Simulation summary

α-cristobalite SiO2(101) surface with a coverage of 4.9 F/nm², etch step (*O)SiF3 + HF(g) + HF(g) → *OH + HF(g) + SiF4(g) (HF breaking the last Si-O back bond, with a second HF as the proton's relay; once the site has reacted with 2 HF), 1.63 nm² supercell by r²SCAN+rVV10 => highest occupied energy level of the slab relative to vacuum after the reaction step and removal of any gaseous product -9.10 eV, lowest unoccupied energy level of the slab relative to vacuum after the reaction step and removal of any gaseous product -2.32 eV, Δμ per cell along the outward normal (final minus initial surface, any gaseous product removed) -0.04 e Å